Simulation summary

BEEF-vdW predicts that AgIn$_2$Ga (space group Cm, No. 8) (remark: doubtful) has a DOS within ~0.2 eV of E$_F$ of 0.354 states/eV per atom and a mean carrier speed at the Fermi energy of 10.03 10⁵ m/s.
r²SCAN gives Z phase (NbCrN) ([100]–[001] shear strain: +3%) a DOS within ~0.2 eV of E$_F$ of 0.366 states/eV per atom, a strain energy per atom of 4.120 meV atom⁻¹ and a shear stress of 3.941 GPa.
r2SCAN+SOC predicts that YAu$_4$Sn (space group P6/mmm, No. 191) has a DOS within ~0.2 eV of E$_F$ of 0.420 states/eV per atom.
r2SCAN-L gives W$_2$B$_3$ (space group Imm2, No. 44) a DOS within ~0.2 eV of E$_F$ of 0.268 states/eV per atom.
optB86b-vdW predicts that Nb$_2$TiMo (space group Fm$\bar{3}$m, No. 225) has a DOS within ~0.2 eV of E$_F$ of 1.486 states/eV per atom and a mean carrier speed at the Fermi energy of 4.397 10⁵ m/s.
rev-vdW-DF2 predicts that ZnCuAl (space group Ama2) (on the lattice of AuCuAl) has a DOS within ~0.2 eV of E$_F$ of 0.236 states/eV per atom.
MS-PBEl gives SrCuPF (space group P4/nmm, No. 129) (in the unit cell of SrCuAsF) a DOS within ~0.2 eV of E$_F$ of 0.347 states/eV per atom.
HSE06 gives NiCu$_2$ (space group P$\bar{3}$m1, No. 164) a DOS within ~0.2 eV of E$_F$ of 0.403 states/eV per atom and a mean carrier speed at the Fermi energy of 7.007 10⁵ m/s.
SOGGA predicts that NiAlO$_3$ (space group R$\bar{3}$, No. 148) has a DOS within ~0.2 eV of E$_F$ of 0.472 states/eV per atom, a spin polarisation in the vicinity of the Fermi level of 99.99 % and a largest local magnetic moment (spin contribution) of 0.767 μB.
r²SCAN predicts that BeCu$_2$SnTe$_4$ (space group I$\bar{4}$2m, No. 121) has a DOS within ~0.2 eV of E$_F$ of 0.085 states/eV per atom.
MS-PBEl gives Zr2MoAu (space group Fm-3m) (+3% biaxial strain in the (001) plane) a DOS within ~0.2 eV of E$_F$ of 0.827 states/eV per atom, a mean carrier speed at the Fermi energy of 3.768 10⁵ m/s, a strain energy per atom of 19.07 meV atom⁻¹ and an average in-plane normal stress (+ tensile, − compressive) of 5.665 GPa.
WC gives AlB2-type titanium diboride (-1.5% uniaxial strain parallel to [11$\bar{2}$0]) a DOS within ~0.2 eV of E$_F$ of 0.135 states/eV per atom.